DFT results

- rhombohedral ordered AlP0.5As0.5 (11-20) (space group No. 166), slab thickness = 9.0 Å: SCAN+rVV10 work function 4.8 eV
- YTi2Co3 (space group P4/mmm), (110) surface, 4.2 Å film: BEEF-vdW work function 3.6 eV
- tetragonal ordered Hf0.5Zr0.5NbSn (1 0 0) (space group No. 107), slab thickness = 6.0 Å: BLYP work function 3.4 eV
- hexagonal intermetallic LaHfAu2Ga2 (11-20) (space group No. 187), slab thickness = 4.4 Å: HSE12s work function 4.1 eV
- orthorhombic intermetallic LaFeAl4 (0 0 1) (space group No. 51), slab thickness = 6.9 Å: r²SCAN work function 3.0 eV
- tetragonal intermetallic PtPd3Ni4 (1 0 0) (space group No. 139), slab thickness = 9.4 Å: r²SCAN work function 4.9 eV
- Sr8RhAu2 (space group C2/m), (110) surface, 7.6 Å film: r²SCAN work function 2.6 eV
- orthorhombic intermetallic RhCoCuAl3 (0 1 0) (space group No. 38), slab thickness = 6.2 Å: HSE06 (remark: doubtful) work function 4.8 eV
- monoclinic zirconium cobalt germanide Zr2CoGe (1 1 0) (space group No. 11), slab thickness = 9.0 Å: WC work function 4.2 eV
- hafnium cobalt germanide Hf2Co3Ge, (10-10)-oriented film, film thickness ~9 Å, plane indexed on the ordered lattice, Ni replacing the outermost Co atoms: HSE06 work function 4.1 eV
- β-W (3 1 1), slab thickness = 5.1 Å: PBEsol work function 4.4 eV [lab value: W (Im-3m): work function 4.55 eV ((311) face, 300 K, thermionic electron beam method)]
- Ti4IrCu (space group P4/mmm), (110) surface, 8.5 Å film: r²SCAN+SOC work function 4.1 eV
- rhombohedral intermetallic SrCa2Mg2Ga2 (11-20) (space group No. 166), slab thickness = 12.1 Å: r²SCAN+SOC work function 3.4 eV
- tetragonal intermetallic NbRhAl2 (1 1 0) (space group No. 123), slab thickness = 10.4 Å: r²SCAN+D3(BJ)-ATM work function 4.4 eV
- tetragonal niobium chromium nitride Nb4CrN5 (0 0 1) (space group No. 87), slab thickness = 8.6 Å: optPBE-vdW work function 3.4 eV
- tetragonal intermetallic RhAu8 (0 0 1) (space group No. 139), slab thickness = 4.1 Å: PBEsol work function 5.5 eV